r2SCAN gives MgAu₂Sn (Cmcm) a states at Fermi level with spin-orbit coupling of 0.33 per eV per atom.
r2SCAN gives YIr3Si2 (Imma) a states at Fermi level with spin-orbit coupling of 0.24 per eV per atom and a cohesive energy with spin-orbit coupling of 6.44 eV/atom.
r2SCAN predicts that Pd8Al2Bi (Cm) has a states at Fermi level with spin-orbit coupling of 0.42 per eV per atom.
r2SCAN gives Sc₄Co₂IrCu (R3̄m) a states at Fermi level with spin-orbit coupling of 0.58 per eV per atom and a cohesive energy with spin-orbit coupling of 4.95 eV/atom.
r2SCAN predicts that CaZrTiIr₂ (I4̄m2) has a states at Fermi level with spin-orbit coupling of 0.69 per eV per atom and a cohesive energy with spin-orbit coupling of 5.77 eV/atom.
r2SCAN predicts that W2CoPt (I4/mmm) has a states at Fermi level with spin-orbit coupling of 0.56 per eV per atom and a cohesive energy with spin-orbit coupling of 6.26 eV/atom.
r2SCAN gives Mg₈Ag₆Sn (R3̄) a states at Fermi level with spin-orbit coupling of 0.36 per eV per atom.
r2SCAN predicts that CaHg4F12 (I4/mmm) has a states at Fermi level with spin-orbit coupling of 0.31 per eV per atom.